Computed values

Task: estimate the r2SCAN result for the potassium gallium sulfide KGaS₂ (I4/mcm, tetragonal).
Answer: static permittivity 7.7

Q: What does PBEsol give for ZnSnCl6 (R-3)?
A: The hole mass (harmonic mean over directions) is 0.939 m_e, the shear modulus (Hill average) is 18.10 GPa, the Young's modulus (Hill average) is 44.97 GPa, the elastic constant C11 is 45.48 GPa and the elastic constant C12 is 11.36 GPa.